Calculated properties

| crystal | space group | case | observed | functional | remark | result |
|---|---|---|---|---|---|---|
| Sn$_{3}$Ge$_{3}$Si$_{4}$ | No. 44 | - | - | GFN1-xTB (tight binding) | - | volume 25.6 Å³ per atom |
| AsI$_{3}$ | No. 148 | uniaxial strain ε = -0.8% along [1$\bar{1}$00] | - | PBEsol+D3(BJ) | doubtful | hole mass (harmonic mean over directions) 1.100 m_e |
| Mn$_{3}$PtAu$_{2}$Sb$_{3}$ | No. 156 | - | - | DFT (PBE) | doubtful: it includes the strain energy of another functional's geometry | energy of formation -0.08 eV per atom |
| InB$_{3}$As$_{4}$ | No. 215 | - | - | r2SCAN+D4 | without LO-TO splitting | top optical phonon 605 cm⁻¹ |
| PTaF8 | Cmmm | - | - | PET-MAD-S 1.6+D3(BJ) (machine-learned potential) | - | energy of formation -2.73 eV per atom |
| Ge3Si3N8 | P-6 | - | - | PBE0 | - | calculated band gap 5.19 eV |
| W$_{2}$MoO$_{9}$ | No. 65 | uniaxial strain ε = +2% along [100] | - | DFT (PBE) | doubtful: the gap is so narrow that the bands may be inverted | hole mass (harmonic mean over directions) 1.977 m_e |
| Cd2Cl3Br | P-6m2 | - | - | DFT (PBEsol) | doubtful | hole mass (harmonic mean over directions) 2.881 m_e |
| Hf$_{2}$ZrS$_{2}$Se$_{4}$ | - | 2D form, uniaxially strained in-plane by +2.25%, normal to a shortest lattice vector, remaining dimensions unchanged | - | DFT (PBEsol) | - | electron affinity 5.07 eV |
| HgS | P63mc | - | HgS (phase not stated): formation enthalpy -58.2 kJ/mol (298 K) | SCAN | doubtful: it includes the strain energy of another functional's geometry | energy of formation -0.16 eV per atom |
| Ge2Si3 | C2/m | - | - | GFN1-xTB (tight binding) | - | calculated band gap 0.36 eV |
| NaCu3O2 | R-3m | - | - | WC | - | mean electron mass 2.38 electron masses |
| Ga$_{2}$AlSb$_{3}$ | No. 156 | - | - | RPBE | - | bulk modulus 41 GPa |
| MnCoSn$_{2}$O$_{6}$ | No. 146 | biaxially strained by -3.6% in the (0001) plane, cell otherwise fixed | - | DFT (PBE) | - | calculated band gap 0.00 eV |
| Al4Te2SeS | P3m1 | - | - | MACE-MPA-0+D3(BJ) (machine-learned potential) | - | elastic constant C44 10.10 GPa; Poisson's ratio (Hill average) 0.268 |
| Ni$_{2}$GaBi | No. 31 | under biaxial strain of -1.6% in the (001) plane | - | DFT (PBE) | - | volume 16.2 Å³ per atom |